Calculated properties

According to r2SCAN+rVV10, Ag3 Br2 Cl6 Pt1 [C2/m, No. 12] has a net magnetic moment μ of 0.00 μB per atom.
At the r2SCAN level, Cu1 Ni5 [P4/mmm, No. 123] shows a net magnetic moment μ of 0.57 μB per atom.
At the r2SCAN level, Rh1 Sn3 V12 [Pmmm, No. 47] shows a net magnetic moment μ of 0.00 μB per atom.
According to r2SCAN, RaLa2FeS5 [I4/mcm] has a net magnetic moment μ of 0.00 μB per atom.